{"formula": "*HCOOH → *COOH + *H on CO*-precovered Ru(0001), 9.8 CO* nm⁻²", "case": "1.02 nm² cell", "xc": "harmonic transition-state theory on r²SCAN+rVV10//rev-vdW-DF2", "remark": "the same calculation in rev-vdW-DF2 missed its lab check on clean surfaces' barriers", "log10(kf/s⁻¹) at 200 °C": 2.6, "log10(kf/s⁻¹) at 300 °C": 4.2, "log10(kf/s⁻¹) at 400 °C": 5.4, "log10 of the reverse reaction rate per site in s⁻¹ at unit coverages and 300 °C": 3.2}
{"formula": "NHNH(a) → NHN(a) + H(a) on the Rh(111) facet", "xc": "harmonic transition-state theory on RPBE//rev-vdW-DF2", "log10(kf/s⁻¹) at 200 °C": 5.5, "log10(kf/s⁻¹) at 300 °C": 6.8, "log10(kf/s⁻¹) at 400 °C": 7.8, "log10 of the reverse reaction rate per site in s⁻¹ at unit coverages and 300 °C": 3.1, "log10 of the reactive uptake coefficient per gas-surface collision at T = 300 °C": -1.3}
{"formula": "dissociation of adsorbed MoO(NH2)Cl4 into adsorbed MoO(NH2)Cl3 and Cl on Mo/N-terminated β-Mo2N(001)", "xc": "harmonic transition-state theory on rev-vdW-DF2", "remark": "this method missed its lab check on barriers", "log10(kf/s⁻¹) at 200 °C": 11.8, "log10(kf/s⁻¹) at 300 °C": 12.0, "log10(kf/s⁻¹) at 400 °C": 12.1, "log10 of the reverse reaction rate per site in s⁻¹ at unit coverages and 300 °C": -11.1}
{"formula": "reaction Mo(CH2CHCH2)Cp(CO)2* + O* → Mo(CH2CHCH)Cp(CO)2* + OH* on Mo(110)", "xc": "harmonic transition-state theory on rev-vdW-DF2", "remark": "this method missed its lab check on barriers", "log10 of the site-normalized forward rate constant in s⁻¹ at unit coverages, 200 °C": -3.8, "log10 of the site-normalized forward rate constant in s⁻¹ at unit coverages, 300 °C": -0.8, "log10 of the site-normalized forward rate constant in s⁻¹ at unit coverages, 400 °C": 1.2, "log10 of the reverse reaction rate per site in s⁻¹ at unit coverages and 300 °C": -1.1}
{"formula": "reaction Hf(N(CH3)2)2(NH2)* → Hf(HN(CH3)2)(N(CH3)2)(NH)* on Hf/N-terminated HfN(100)", "xc": "harmonic transition-state theory on r²SCAN+rVV10//rev-vdW-DF2", "remark": "the same calculation in rev-vdW-DF2 missed its lab check on barriers; the program warned about an electronic state", "log10(kf/s⁻¹) at 200 °C": 2.4, "log10(kf/s⁻¹) at 300 °C": 4.6, "log10(kf/s⁻¹) at 400 °C": 6.1, "log10 of the reverse rate coefficient in s⁻¹ at 300 °C": 8.0}
{"formula": "*SiH2I → *SiH2 + *I on TaSi2(10-12) (Si-terminated)", "xc": "harmonic transition-state theory on optB88-vdW//rev-vdW-DF2", "remark": "the same calculation in rev-vdW-DF2 missed its lab check on barriers", "log10(kf/s⁻¹) at 200 °C": 9.3, "log10(kf/s⁻¹) at 300 °C": 9.9, "log10(kf/s⁻¹) at 400 °C": 10.3}
{"formula": "the reaction RuCl(CO)3* → Ru(CO)3* + Cl* on Al-terminated RuAl(100)", "xc": "harmonic transition-state theory on rev-vdW-DF2", "remark": "this method missed its lab check on barriers", "log10(kf/s⁻¹) at 200 °C": 12.3, "log10(kf/s⁻¹) at 300 °C": 12.6, "log10(kf/s⁻¹) at 400 °C": 12.9, "log10 of the reverse reaction rate per site in s⁻¹ at unit coverages and 300 °C": -0.2}
{"formula": "the reaction WO2F2* → WOF2* + O* on Si-terminated tetragonal WSi2(112)", "xc": "harmonic transition-state theory on RPBE//rev-vdW-DF2", "log10(kf/s⁻¹) at 200 °C": -2.0, "log10(kf/s⁻¹) at 300 °C": 0.6, "log10(kf/s⁻¹) at 400 °C": 2.4, "log10 of the reactive uptake coefficient per gas-surface collision at T = 300 °C": -2.3}
{"formula": "bimolecular surface reaction of WOF4 and AlH2 adsorbates to WOF3 and AlH2F adsorbates on the (110) face of tungsten", "xc": "harmonic transition-state theory on optB88-vdW//rev-vdW-DF2", "remark": "the same calculation in rev-vdW-DF2 missed its lab check on barriers", "log10 of the site-normalized forward rate constant in s⁻¹ at unit coverages, 200 °C": 9.4, "log10 of the site-normalized forward rate constant in s⁻¹ at unit coverages, 300 °C": 9.9, "log10 of the site-normalized forward rate constant in s⁻¹ at unit coverages, 400 °C": 10.2, "log10 of the reverse reaction rate per site in s⁻¹ at unit coverages and 300 °C": -5.4}
{"formula": "dissociation of adsorbed CH2N into adsorbed HCN and H on Mo/Si-terminated tetragonal MoSi2(110)", "xc": "harmonic transition-state theory on optB88-vdW//rev-vdW-DF2", "remark": "the same calculation in rev-vdW-DF2 missed its lab check on barriers", "log10(kf/s⁻¹) at 200 °C": 2.7, "log10(kf/s⁻¹) at 300 °C": 4.5, "log10(kf/s⁻¹) at 400 °C": 5.8, "log10 of the reverse reaction rate per site in s⁻¹ at unit coverages and 300 °C": 5.7}
{"formula": "reaction ScCp2Cl* + Al* → ScCp2* + AlCl* on Al/Sc-terminated Al3Sc(111)", "xc": "harmonic transition-state theory on rev-vdW-DF2", "remark": "this method missed its lab check on barriers", "log10 of the site-normalized forward rate constant in s⁻¹ at unit coverages, 200 °C": 8.6, "log10 of the site-normalized forward rate constant in s⁻¹ at unit coverages, 300 °C": 9.3, "log10 of the site-normalized forward rate constant in s⁻¹ at unit coverages, 400 °C": 9.9, "log10 of the reverse reaction rate per site in s⁻¹ at unit coverages and 300 °C": 9.6}
{"formula": "the reaction C2H2* → 2 CH* on Ir(111) precovered with 3.9 C per nm²", "case": "1.03 nm² cell", "xc": "harmonic transition-state theory on RPBE//rev-vdW-DF2", "remark": "the search may have missed a lower arrangement of the layer; the barrier may be far too high, as the top wasn't joined to the reactant; no saddle, as the path falls straight to the products", "log10(kf/s⁻¹) at 200 °C": 4.4, "log10(kf/s⁻¹) at 300 °C": 5.9, "log10(kf/s⁻¹) at 400 °C": 6.9, "log10 of the reverse reaction rate per site in s⁻¹ at unit coverages and 300 °C": 3.4}
{"formula": "the reaction SiIN(C(CH3)(NCH(CH3)2))(CH(CH3)2)* → iPr-amd* + SiI* on Si-terminated NiSi2(111)", "case": "iPr-amd: N,N'-diisopropylacetamidinate", "xc": "harmonic transition-state theory on optB88-vdW//rev-vdW-DF2", "remark": "the same calculation in rev-vdW-DF2 missed its lab check on barriers; the surface itself rearranges; a lower path, on which other bonds change too, may exist", "log10(kf/s⁻¹) at 200 °C": 3.7, "log10(kf/s⁻¹) at 300 °C": 5.4, "log10(kf/s⁻¹) at 400 °C": 6.6, "log10 of the reverse reaction rate per site in s⁻¹ at unit coverages and 300 °C": 3.5}
{"formula": "reaction P2* → 2 P* on Si-terminated C54-TiSi2(111)", "xc": "harmonic transition-state theory on optB88-vdW//rev-vdW-DF2", "remark": "the same calculation in rev-vdW-DF2 missed its lab check on barriers", "log10(kf/s⁻¹) at 200 °C": 9.3, "log10(kf/s⁻¹) at 300 °C": 9.9, "log10(kf/s⁻¹) at 400 °C": 10.2, "log10 of the reverse reaction rate per site in s⁻¹ at unit coverages and 300 °C": 8.5}
{"formula": "HCOOH(a) → HCOO(a) + H(a) on the Cu(111) facet", "xc": "harmonic transition-state theory on RPBE//rev-vdW-DF2", "remark": "the reactant is unbound in this method, so this means little", "log10(kf/s⁻¹) at 200 °C": 6.9, "log10(kf/s⁻¹) at 300 °C": 8.0, "log10(kf/s⁻¹) at 400 °C": 8.7}
{"formula": "reaction Ti(CH3CH(CH3)O)4(NH3)* → Ti(CH3CH(CH3)O)3(NH3)* + CH3CH(CH3)O* on N/Ti-terminated TiN(100)", "xc": "harmonic transition-state theory on RPBE//rev-vdW-DF2", "log10(kf/s⁻¹) at 200 °C": 3.3, "log10(kf/s⁻¹) at 300 °C": 4.9, "log10(kf/s⁻¹) at 400 °C": 6.1}
{"formula": "reaction Cu(dmap)2* → Cu(CH3N(CH3)CH2C(CH3)O)(dmap)* + H* on Al-terminated θ-CuAl2(001) precovered with 15.9 Al per nm²", "case": "1.83 nm² cell, dmap: 1-dimethylamino-2-propoxide", "xc": "harmonic transition-state theory on RPBE//rev-vdW-DF2", "remark": "an adsorbed state may be short-lived; may be too fast, as any rise to the separated fragments isn't counted", "log10(kf/s⁻¹) at 200 °C": -1.6, "log10(kf/s⁻¹) at 300 °C": 1.0, "log10(kf/s⁻¹) at 400 °C": 2.8}
{"formula": "*CH3N → *CH2N + *H on NbSi2(10-12) (Si-terminated)", "xc": "harmonic transition-state theory on rev-vdW-DF2", "remark": "this method missed its lab check on barriers; the surface itself rearranges", "log10(kf/s⁻¹) at 200 °C": 4.7, "log10(kf/s⁻¹) at 300 °C": 6.2, "log10(kf/s⁻¹) at 400 °C": 7.2, "log10 of the reverse reaction rate per site in s⁻¹ at unit coverages and 300 °C": 7.2}
{"formula": "the reaction Ta(NH)Br4* → TaNBr4* + H* on N-terminated ε-TaN(10-11)", "xc": "harmonic transition-state theory on optB88-vdW//rev-vdW-DF2", "remark": "the same calculation in rev-vdW-DF2 missed its lab check on barriers", "log10(kf/s⁻¹) at 200 °C": 3.6, "log10(kf/s⁻¹) at 300 °C": 5.3, "log10(kf/s⁻¹) at 400 °C": 6.5, "log10 of the reverse reaction rate per site in s⁻¹ at unit coverages and 300 °C": -3.5}
{"formula": "SiHCH3(a) → SiCH3(a) + H(a) on NiSi(111)-Ni/Si", "xc": "harmonic transition-state theory on RPBE//rev-vdW-DF2", "remark": "the surface itself rearranges; the saddle is mainly another motion than the bond's breaking", "log10(kf/s⁻¹) at 200 °C": 9.7, "log10(kf/s⁻¹) at 300 °C": 10.3, "log10(kf/s⁻¹) at 400 °C": 10.7, "log10 of the reverse reaction rate per site in s⁻¹ at unit coverages and 300 °C": 2.7}
{"formula": "CH3NC(CH2)NCH2* → CH3NCCH2* + CH2N* on Si-terminated RhSi(011) (MnP-type, b < a < c)", "xc": "harmonic transition-state theory on r²SCAN+rVV10//rev-vdW-DF2", "remark": "the same calculation in rev-vdW-DF2 missed its lab check on barriers", "log10(kf/s⁻¹) at 200 °C": 4.7, "log10(kf/s⁻¹) at 300 °C": 6.4, "log10(kf/s⁻¹) at 400 °C": 7.6, "log10 of the reverse reaction rate per site in s⁻¹ at unit coverages and 300 °C": 4.3}
{"formula": "reaction C6H6* → cyclo[CCHCHCHCHCH]* + H* on Al-terminated Al3Ti(110)", "xc": "harmonic transition-state theory on RPBE//rev-vdW-DF2", "remark": "the reactant is unbound in this method, so this means little", "log10(kf/s⁻¹) at 200 °C": -4.5, "log10(kf/s⁻¹) at 300 °C": -1.6, "log10(kf/s⁻¹) at 400 °C": 0.5}
{"formula": "the reaction SiH2I* → SiHI* + H* on Ru/Si-terminated CsCl-type RuSi(110)", "xc": "harmonic transition-state theory on optB88-vdW//rev-vdW-DF2", "remark": "the same calculation in rev-vdW-DF2 missed its lab check on barriers", "log10(kf/s⁻¹) at 200 °C": 3.6, "log10(kf/s⁻¹) at 300 °C": 5.1, "log10(kf/s⁻¹) at 400 °C": 6.2, "log10 of the reverse reaction rate per site in s⁻¹ at unit coverages and 300 °C": 7.4}
{"formula": "reaction Al(CH3CH(CH2)CH3)2(CH3)* → Al(CH3CH(CH2)CH3)(CH3)* + CH3CH(CH2)CH3* on Al-terminated γ-TiAl(110)", "xc": "harmonic transition-state theory on RPBE//rev-vdW-DF2", "remark": "the reactant is unbound in this method, so this means little", "log10(kf/s⁻¹) at 200 °C": 12.9, "log10(kf/s⁻¹) at 300 °C": 13.0, "log10(kf/s⁻¹) at 400 °C": 13.0}